{"compound": "Cl6 Cs2 Ga1 Li1", "space_group": "P4/mmm", "method": "PET-OMat-S (machine-learned potential)", "elastic constant C44 [GPa]": 9.67}
{"compound": "Ga1 In1 Sb2", "space_group": "P3m1", "system": "in the InAlSb₂ lattice", "method": "DFT-PBE", "elastic constant C44 [GPa]": 18.77, "Poisson's ratio (Hill average)": 0.264, "longitudinal speed of sound in a polycrystal [km/s]": 3.636, "transverse speed of sound in a polycrystal [km/s]": 2.060, "elastic Debye temperature [K]": 211.5}
{"compound": "Cu1 N1 Sr1", "space_group": "P6₃/mmc", "method": "DFT-PBE", "elastic constant C44 [GPa]": 44.25, "Poisson's ratio (Hill average)": 0.291, "longitudinal speed of sound in a polycrystal [km/s]": 4.844, "transverse speed of sound in a polycrystal [km/s]": 2.631, "elastic Debye temperature [K]": 349.4}
{"compound": "CuAu-ordered InGaP₂", "space_group": "P4̄m2", "method": "GFN1-xTB (tight binding)", "elastic constant C44 [GPa]": 42.24, "Poisson's ratio (Hill average)": 0.305, "Vickers hardness (empirical estimate) [GPa]": 4.875, "longitudinal speed of sound in a polycrystal [km/s]": 5.206, "transverse speed of sound in a polycrystal [km/s]": 2.755, "elastic Debye temperature [K]": 317.6}
{"compound": "Ni4 S5 Sb3", "space_group": "R3", "method": "MACE-MPA-0 (machine-learned potential)", "elastic constant C44 [GPa]": 53.94, "Poisson's ratio (Hill average)": 0.289, "longitudinal speed of sound in a polycrystal [km/s]": 4.981, "transverse speed of sound in a polycrystal [km/s]": 2.715, "elastic Debye temperature [K]": 350.1}
{"compound": "B2 ScAg", "space_group": "Pm3̄m", "method": "DFT-PBEsol", "elastic constant C44 [GPa]": 48.33, "Poisson's ratio (Hill average)": 0.350, "longitudinal speed of sound in a polycrystal [km/s]": 4.506, "transverse speed of sound in a polycrystal [km/s]": 2.164, "elastic Debye temperature [K]": 269.9}
{"compound": "Cu2SbBi", "space_group": "P-6m2", "method": "PET-OMat-S (machine-learned potential)", "elastic constant C44 [GPa]": 25.95, "Poisson's ratio (Hill average)": 0.365, "longitudinal speed of sound in a polycrystal [km/s]": 3.319, "transverse speed of sound in a polycrystal [km/s]": 1.530, "elastic Debye temperature [K]": 186.7}
{"compound": "GeSi4C5", "space_group": "P3m1", "method": "PET-OMat-S (machine-learned potential)", "elastic constant C44 [GPa]": 148.4}